Task: estimate the r2SCAN+D3(BJ) result for 2H-VSe2 (P63/mmc, no. 194).
Answer: lowest zone-center optical phonon frequency (negative if imaginary) 24.09 1/cm